DFT results

Formula, Symmetry, Case, Functional, Remark, Substitution energy [eV]
cadmium silicon phosphide chalcopyrite, -, "Zn_Si defect, site fraction 1/8", PET-OMat-S (machine-learned potential), -, 1.1
CdPPd5, P4/mmm, "Se_P defect, site fraction 1/4", hybrid DFT (HSE06), -, 1.1
SiW2, I4/mcm, "Ga_Si defect, site fraction 1/8", r²SCAN-L, -, 1.1
AlBiO3, P4mm, "Hg_Al defect, site fraction 1/8", SevenNet-l3i5 (machine-learned potential), -, 8.3
Sc2Ir3Ga, P-3m1, "In substituting for Ga, 1 in 6", PET-OMat-S (machine-learned potential), -, 0.6
AuCo2Hf5, I4/mcm, "Ga_Au defect, site fraction 1/4", MACE-MPA-0 (machine-learned potential), -, 0.0
La2MgOY, P4/mmm, "F_O defect, site fraction 1/6", SevenNet-l3i5 (machine-learned potential), -, 0.3
NaO2Tl, P63/mmc, "Hg_Na defect, site fraction 1/8", TM, doubtful: it includes the strain energy of another functional's geometry, 2.5
GaMo6Si, Pm-3, "As_Si defect, site fraction 1/4", hybrid DFT (HSE06), -, 0.9
AgBi2FO3, P21/m, "Mg_Ag defect, site fraction 1/4", hybrid DFT (HSE06), doubtful: it includes the strain energy of another functional's geometry, -2.6
MnP-type tungsten phosphide, Pnma, "Br_P defect, site fraction 1/16", r²SCAN-L, doubtful: it includes the strain energy of another functional's geometry, 3.7
Al2GaY, P4/mmm, "Zn_Al defect, site fraction 1/16", hybrid DFT (HSE06), -, 0.0